Computed values

HSE06 gives trigonal CsAu3Te2 [P-3m1, #164] a computed Eg^dir of 2.70 eV.
diffusion Monte Carlo on cohesion (with LDA's fixed nodes, against r2SCAN+rVV10) gives trigonal Sc2CBr2 [P-3m1, #164] a DMC correction to E_coh of -0.25 eV/atom.
PBE predicts that monoclinic Ta4Ni11 [C2/m, #12] has an average volume per atom of 12.6 Å³/atom.
r2SCAN+U predicts that triclinic Na5Cu2Ni3O10 [P-1, #2] (remark: the magnetic order is undecided) has a largest atomic magnetic moment of 1.00 Bohr magnetons, a magnetisation μ0M of 0.00 T and an energy of the lowest non-ferromagnetic order relative to the ferromagnetic state of -1 meV per magnetic atom.
r2SCAN+rVV10 predicts that rhombohedral Bi2SCl [R-3m, #166] has a ΔHf of -0.56 eV/atom.
r2SCAN gives spinel Mn2CrO4 [Fd-3m, #227] an average volume per atom of 11.0 Å³/atom.
r2SCAN+rVV10 with independent particles and HSE06's gap, where absorption reaches 1 per μm predicts that Ge2SeS [Pmn21] (gap: HSE06, wavelength: 589, thickness: 500) (remark: by direct transitions alone, 0.45 eV above the indirect gap) has an absorption onset (α = 1 μm⁻¹) of 1.95 eV.
r2SCAN+D3 predicts that orthorhombic Ca4SbI5 [Cmmm, #65] has an average volume per atom of 37.7 Å³/atom.
PBE predicts that cubic Ti6OsPt [Pm-3, #200] has a modulus of rigidity (G) of 9 GPa and an elastic modulus of 26 GPa.
r2SCAN predicts that orthorhombic MoCoSi [Cmcm, #63] has a ΔHf of -0.42 eV/atom.
PBE gives tetragonal K2NbVF6 [I4/m, #87] a largest atomic magnetic moment of 2.19 Bohr magnetons and a magnetisation μ0M of 0.00 T.
r2SCAN+rVV10 predicts that LiZrSe2 [P-3m1] has a computed Eg of 0.00 eV.